First-principles data

| formula | case | method | remark | result |
|---|---|---|---|---|
| fluorinated monoclinic HfO2(001), with 7.6 bridging F per nm², then modified (added HF: 0.9 per nm²) | recoil ejection of HfF3 from the surface, single trajectory, E_recoil = 11.89 eV, HfF₃ with its bridging ligands kicked collectively along the outward normal, 4 Hf–O + 2 F–Hf bonds to the surface, Hf depth 1.74 Å below the top atom, cell area 1.06 nm², 0 K, leaving fragment = kicked atoms + ligands still attached − any lost | r2SCAN molecular dynamics | may be off, as the trajectory didn't conserve energy well | retarding force on the leaving fragment at 17.8 fs 5.02 eV/Å; retarding force on the leaving fragment at 35.8 fs 4.06 eV/Å; retarding force on the leaving fragment at 56.8 fs 3.97 eV/Å; retarding force on the leaving fragment at 82.3 fs 3.97 eV/Å; retarding force on the leaving fragment at 113.8 fs 2.34 eV/Å; retarding force on the leaving fragment at 157.3 fs 1.58 eV/Å |
| pristine Al(110) after an uptake of 6.7 Cl atoms nm⁻² | recoil ejection of Al from the surface, kick along the outward normal to the Al atom, which has 7 Al-Al and 2 Al-Cl bonds to the surface and lies 2.08 Å below the highest atom, 0.90 nm² cell at 0 K, one trajectory after a recoil of 8.192 eV, the departing fragment being the kicked atoms with any ligands that hung on them, less any that have broken away | r2SCAN molecular dynamics | - | retarding force on the leaving fragment at 143.04 fs -0.01 eV/Å; retarding force on the leaving fragment at 162.52 fs 0.23 eV/Å; retarding force on the leaving fragment at 188.38 fs -3.56 eV/Å |